DFT results

Be₂Zn₂TeSe₃ (Pm)
functional: PBEsol
frequency of the lowest Γ-point optical mode (negative values denote imaginary frequencies): 51.49 cm^-1
average high-frequency dielectric constant: 7.147
n_avg (long-wavelength limit, mean over directions): 2.674

PtNi₂Co₃ (P4/mmm)
functional: HSE06
remark: doubtful: it relaxed to a cell whose proportions differ from the given one's by over 8%
frequency of the lowest Γ-point optical mode (negative values denote imaginary frequencies): -323.4 cm^-1

VFeCoIn (F-43m)
functional: PBEsol
remark: not the ground state
frequency of the lowest Γ-point optical mode (negative values denote imaginary frequencies): 169.4 cm^-1

BaSrHf₂O₆ (R3), P = 10 GPa
functional: PBEsol
frequency of the lowest Γ-point optical mode (negative values denote imaginary frequencies): 119.5 cm^-1
average high-frequency dielectric constant: 4.185
n_avg (long-wavelength limit, mean over directions): 2.046
birefringence Δn (ne − no): -0.081

AgCuHgSnS4 (I-4)
functional: r²SCAN
frequency of the lowest Γ-point optical mode (negative values denote imaginary frequencies): 32.25 cm^-1
directionally averaged lattice thermal conductivity κL at 300 K: 1.107 W m-1 K-1
lattice thermal conductivity κ⊥ (normal to c) at 300 K: 1.218 W m-1 K-1
Tr(κL)/3 at 300 K with zero isotopic mass variance: 1.110 W m-1 K-1

AgCuHgGeSe4 (I-4), +0.5% biaxial strain in the (100) plane
functional: r²SCAN
frequency of the lowest Γ-point optical mode (negative values denote imaginary frequencies): 24.65 cm^-1

Ga₂Y₂BN₅ (Imm2)
functional: HSE06
frequency of the lowest Γ-point optical mode (negative values denote imaginary frequencies): -575.6 cm^-1

NiAs-type SnCu (P6₃/mmc), -1.2% isotropic strain within the (10-10) plane
functional: r²SCAN
frequency of the lowest Γ-point optical mode (negative values denote imaginary frequencies): 112.8 cm^-1

PbSiGe₂ (C2/m), under uniaxial strain of +1% in the [010] direction
functional: PET-OMat-S (machine-learned potential)
frequency of the lowest Γ-point optical mode (negative values denote imaginary frequencies): 28.20 cm^-1

hcp gold (P6₃/mmc), under uniaxial strain of -1% in the [11-20] direction
functional: EAM (force field)
frequency of the lowest Γ-point optical mode (negative values denote imaginary frequencies): 45.86 cm^-1

La5YAu4Hg2 (I4mm)
functional: r²SCAN
frequency of the lowest Γ-point optical mode (negative values denote imaginary frequencies): 17.90 cm^-1

CaGeI₄ (C2/m)
functional: vdW-DF2
frequency of the lowest Γ-point optical mode (negative values denote imaginary frequencies): -26.73 cm^-1

TiIr₂Cu (P4/mmm)
functional: PET-OMAD-S (machine-learned potential)
frequency of the lowest Γ-point optical mode (negative values denote imaginary frequencies): 122.3 cm^-1

Sn2Hg2ZnS5 (R3m)
functional: r²SCAN
frequency of the lowest Γ-point optical mode (negative values denote imaginary frequencies): -26.11 cm^-1

ZnIn₂SnAs₄ (I-42m)
functional: PBEsol
frequency of the lowest Γ-point optical mode (negative values denote imaginary frequencies): 53.15 cm^-1
directionally averaged lattice thermal conductivity κL at 300 K: 14.99 W m-1 K-1
lattice thermal conductivity κ⊥ (normal to c) at 300 K: 14.71 W m-1 K-1
phonon thermal conductivity along the c-axis at 300 K: 15.55 W m-1 K-1
Tr(κL)/3 at 300 K with zero isotopic mass variance: 15.15 W m-1 K-1

In3Ga2P4As (Imm2), -1.5% biaxial strain in the (001) plane
functional: SevenNet-0 (machine-learned potential)
frequency of the lowest Γ-point optical mode (negative values denote imaginary frequencies): 45.88 cm^-1

SrIrRhB₂ (I-4m2)
functional: HSE12s
frequency of the lowest Γ-point optical mode (negative values denote imaginary frequencies): 95.89 cm^-1

Ti₂TaW₃ (Cmmm)
functional: EAM (force field)
frequency of the lowest Γ-point optical mode (negative values denote imaginary frequencies): 86.24 cm^-1

BaAgI₅Br (P1)
functional: HSE06
frequency of the lowest Γ-point optical mode (negative values denote imaginary frequencies): 26.62 cm^-1

HfZrMoIr (P4mm)
functional: PBEsol
frequency of the lowest Γ-point optical mode (negative values denote imaginary frequencies): 102.0 cm^-1

Mn₂GaSi (P4/mmm), constrained to the Mn₂AlSi lattice
functional: PET-OMat-S (machine-learned potential)
frequency of the lowest Γ-point optical mode (negative values denote imaginary frequencies): 157.4 cm^-1

HfRuAl₂ (F-43m)
functional: PBEsol
frequency of the lowest Γ-point optical mode (negative values denote imaginary frequencies): 149.4 cm^-1

Ba₂ZnF₆ (P-3m1), +1.5% axial strain along [0001] at fixed cross-section
functional: r²SCAN
frequency of the lowest Γ-point optical mode (negative values denote imaginary frequencies): -34.34 cm^-1
average high-frequency dielectric constant: 2.558
n_avg (long-wavelength limit, mean over directions): 1.599
birefringence Δn (ne − no): -0.003

Ag₂ZnSnS₂Se₂ (Fmm2)
functional: PET-OMat-S (machine-learned potential)
frequency of the lowest Γ-point optical mode (negative values denote imaginary frequencies): 41.59 cm^-1

KGaGeS₄ (I-4)
functional: vdW-DF2
frequency of the lowest Γ-point optical mode (negative values denote imaginary frequencies): 72.77 cm^-1

SrHg2In2 (I4/mmm), on the lattice of SrHg2Al2
functional: HSE12s
frequency of the lowest Γ-point optical mode (negative values denote imaginary frequencies): 48.13 cm^-1

AgRhS₂ (P-3m1)
functional: PET-OMAD-S (machine-learned potential)
frequency of the lowest Γ-point optical mode (negative values denote imaginary frequencies): 43.60 cm^-1

VRh (Cmmm)
functional: HSE06
frequency of the lowest Γ-point optical mode (negative values denote imaginary frequencies): 155.0 cm^-1

Co₄Ga₃Ge (P4/mmm)
functional: PBEsol
frequency of the lowest Γ-point optical mode (negative values denote imaginary frequencies): 76.55 cm^-1

BiSbO₃ (Pna2₁), under uniaxial strain of -1.5% in the [100] direction
functional: PBEsol
frequency of the lowest Γ-point optical mode (negative values denote imaginary frequencies): 32.75 cm^-1
average high-frequency dielectric constant: 5.707
n_avg (long-wavelength limit, mean over directions): 2.389

BaFeO₃ (Pm-3m), -1.5% isotropic strain within the (001) plane
functional: PET-OMat-S (machine-learned potential)
frequency of the lowest Γ-point optical mode (negative values denote imaginary frequencies): 164.6 cm^-1

MgAl2O4 spinel (Fd-3m)
functional: r²SCAN
frequency of the lowest Γ-point optical mode (negative values denote imaginary frequencies): 265.8 cm^-1
average high-frequency dielectric constant: 2.903
n_avg (long-wavelength limit, mean over directions): 1.704
birefringence Δn (ne − no): 0.000
measured: electronic permittivity = 2.95 (square of refractive index, labelled sodium D line), refractive index = 1.719 (spinel, ceramic, at 546 nm)